Simulation summary

At the r²SCAN+rVV10 level, CsRb2SbBr6 in P21/c shows a Cs 5p orbital occupancy per atom of 6.0, a normalized first moment of the occupied Cs 5p projected density of states about the VBM of -7.36 eV, a Rb 4p orbital occupancy per atom of 6.0, a normalized first moment of the occupied Rb 4p projected density of states about the VBM of -9.80 eV, a Sb 5s orbital occupancy per atom of 2.0 and a normalized first moment of the occupied Sb 5s projected density of states about the VBM of -7.32 eV.
At the r²SCAN level, GaHfPt4Zn2 in P4/mmm, #123 shows a Hf 5d orbital occupancy per atom of 3.1, a normalized first moment of the occupied Hf 5d projected density of states about EF of -3.84 eV, a Pt 5d orbital occupancy per atom of 9.1, a normalized first moment of the occupied Pt 5d projected density of states about EF of -3.93 eV, a Zn 3d orbital occupancy per atom of 10 and a normalized first moment of the occupied Zn 3d projected density of states about EF of -7.77 eV.
At the r²SCAN level, Cu6ScSi2 in P4/mmm, #123 shows a Sc 3d orbital occupancy per atom of 2.0, a normalized first moment of the occupied Sc 3d projected density of states about EF of -2.24 eV, a Cu 3d orbital occupancy per atom of 9.8, a normalized first moment of the occupied Cu 3d projected density of states about EF of -3.39 eV, a Si 3p orbital occupancy per atom of 3.4 and a normalized first moment of the occupied Si 3p projected density of states about EF of -4.06 eV.
At the r²SCAN level, ZnGa3Al4 in Imm2 shows a Zn 3d orbital occupancy per atom of 9.9, a normalized first moment of the occupied Zn 3d projected density of states about EF of -7.91 eV, a Ga 4s orbital occupancy per atom of 1.2, a normalized first moment of the occupied Ga 4s projected density of states about EF of -5.84 eV, a Ga 4p orbital occupancy per atom of 2.2 and a normalized first moment of the occupied Ga 4p projected density of states about EF of -3.75 eV.
According to r²SCAN, Hf3Fe2Si3 in Cmcm has a Hf 5d orbital occupancy per atom of 3.2, a normalized first moment of the occupied Hf 5d projected density of states about EF of -2.54 eV, a Fe 3d orbital occupancy per atom of 6.9, a normalized first moment of the occupied Fe 3d projected density of states about EF of -2.35 eV, a Si 3p orbital occupancy per atom of 3.1 and a normalized first moment of the occupied Si 3p projected density of states about EF of -3.72 eV.
At the r²SCAN+rVV10 level, SrAgScTe3 in Cmcm shows an Ag 4d orbital occupancy per atom of 9.9, a normalized first moment of the occupied Ag 4d projected density of states about the VBM of -4.79 eV, a Sc 3d orbital occupancy per atom of 1.7, a normalized first moment of the occupied Sc 3d projected density of states about the VBM of -2.52 eV, a Te 5s orbital occupancy per atom of 1.8 and a normalized first moment of the occupied Te 5s projected density of states about the VBM of -11.22 eV.
According to r²SCAN, Sr2PtRuO6 in C2/m has a Pt 5d orbital occupancy per atom of 7.7, a normalized first moment of the occupied Pt 5d projected density of states about EF of -4.52 eV, a Ru 4d orbital occupancy per atom of 5.8, a normalized first moment of the occupied Ru 4d projected density of states about EF of -4.25 eV, an O 2p orbital occupancy per atom of 5.0 and a normalized first moment of the occupied O 2p projected density of states about EF of -4.13 eV.
At the r²SCAN level, RuInSn2 in Cmcm shows a Sn 5s orbital occupancy per atom of 1.3, a normalized first moment of the occupied Sn 5s projected density of states about EF of -7.59 eV, a Sn 5p orbital occupancy per atom of 2.5 and a normalized first moment of the occupied Sn 5p projected density of states about EF of -3.71 eV.
According to r²SCAN, Ge2Ni4Si2Y3 in Immm, #71 has an Y 4d orbital occupancy per atom of 2.3, a normalized first moment of the occupied Y 4d projected density of states about EF of -2.74 eV, a Ni 3d orbital occupancy per atom of 8.9, a normalized first moment of the occupied Ni 3d projected density of states about EF of -1.94 eV, a Ge 4s orbital occupancy per atom of 1.3 and a normalized first moment of the occupied Ge 4s projected density of states about EF of -8.65 eV.
At the r²SCAN level, CaGa4Mg2 in C2/c, #15 shows a Ga 4s orbital occupancy per atom of 1.2, a normalized first moment of the occupied Ga 4s projected density of states about EF of -6.34 eV, a Ga 4p orbital occupancy per atom of 2.7 and a normalized first moment of the occupied Ga 4p projected density of states about EF of -2.67 eV.
According to r²SCAN, Zr2Ti2Zn in C2/c has a Zr 4d orbital occupancy per atom of 3.4, a normalized first moment of the occupied Zr 4d projected density of states about EF of -1.45 eV, a Ti 3d orbital occupancy per atom of 2.9, a normalized first moment of the occupied Ti 3d projected density of states about EF of -1.19 eV, a Zn 3d orbital occupancy per atom of 9.9 and a normalized first moment of the occupied Zn 3d projected density of states about EF of -6.97 eV.
At the r²SCAN level, CaBe2Ge2-type As2Ni2Pr shows a Pr 5d orbital occupancy per atom of 2.4, a Ni 3d orbital occupancy per atom of 8.9, a normalized first moment of the occupied Ni 3d projected density of states about EF of -2.11 eV, an As 4s orbital occupancy per atom of 1.6, a normalized first moment of the occupied As 4s projected density of states about EF of -11.84 eV and an As 4p orbital occupancy per atom of 3.7.
According to r²SCAN, CoPt4Cu5 in P-1 has a Co 3d orbital occupancy per atom of 7.5, a normalized first moment of the occupied Co 3d projected density of states about EF of -3.08 eV, a Pt 5d orbital occupancy per atom of 9.2, a normalized first moment of the occupied Pt 5d projected density of states about EF of -3.27 eV, a Cu 3d orbital occupancy per atom of 9.7 and a normalized first moment of the occupied Cu 3d projected density of states about EF of -2.49 eV.
According to r²SCAN, Mg3Pt2Sn in Pmc21, #26 has a Pt 5d orbital occupancy per atom of 9.4, a normalized first moment of the occupied Pt 5d projected density of states about EF of -3.47 eV, a Sn 5s orbital occupancy per atom of 1.6, a normalized first moment of the occupied Sn 5s projected density of states about EF of -7.57 eV, a Sn 5p orbital occupancy per atom of 3.1 and a normalized first moment of the occupied Sn 5p projected density of states about EF of -3.63 eV.
At the r²SCAN+rVV10 level, BaCoSb2 in Cmcm, #63 shows a Ba 5p orbital occupancy per atom of 6.0, a normalized first moment of the occupied Ba 5p projected density of states about EF of -13.61 eV, a Co 3d orbital occupancy per atom of 8.0, a normalized first moment of the occupied Co 3d projected density of states about EF of -1.73 eV, a Sb 5s orbital occupancy per atom of 1.7 and a normalized first moment of the occupied Sb 5s projected density of states about EF of -9.51 eV.
According to r²SCAN+U, Ba2CuCr2F14 in C2/c has a F 2p orbital occupancy per atom of 5.6 and a normalized first moment of the occupied F 2p projected density of states about the VBM of -2.93 eV.